Calculated properties

ordered AlSb$_{0.75}$As$_{0.25}$ [P$\bar{4}$3m], I substituting for Sb (ISb), chemically ordered alloy
functional: r2SCAN+rVV10 with HSE06 band edges
remark: spin-orbit coupling matters here, and is left out; a charge may not be stable
transition level above valence band (+2/+1): 1.15 eV
transition level below conduction band (+2/+1): 0.27 eV
transition level above valence band (+1/0): 1.24 eV
transition level below conduction band (+1/0): 0.19 eV

Si2CN4 [Aea2], Ag on Si's site
functional: G₀W₀@r2SCAN + r2SCAN relaxation energies
remark: less sure for a partly filled d or f shell; the host's gap may be too narrow; not converged with the cell's size; not checked against measurements
transition level above valence band (+2/+1): 1.17 eV
transition level above valence band (-1/-2): 2.78 eV

ordered Ga$_{0.875}$Al$_{0.125}$As [F$\bar{4}$3m], Pt substituting for Al (PtAl), chemically ordered alloy
functional: r2SCAN with HSE06 band edges
remark: spin-orbit coupling matters here, and is left out; less sure for a partly filled d or f shell; a charge may not be stable
transition level above valence band (-1/-2): 1.30 eV
transition level below conduction band (-1/-2): 0.18 eV

ordered Sc$_{0.125}$Al$_{0.875}$N [Cm], Pt substituting for Al (PtAl), ordered compound, not a random alloy, Wyckoff site 2a, 4 × N at d$_{avg}$ = 1.91 Å
functional: r2SCAN with HSE06 band edges
remark: spin-orbit coupling matters here, and is left out; less sure for a partly filled d or f shell; the host's gap may be too narrow
transition level above valence band (+2/+1): 1.07 eV
transition level below conduction band (+2/+1): 4.27 eV
transition level above valence band (+1/0): 1.92 eV
transition level below conduction band (+1/0): 3.43 eV
transition level above valence band (0/-1): 2.84 eV
transition level below conduction band (0/-1): 2.50 eV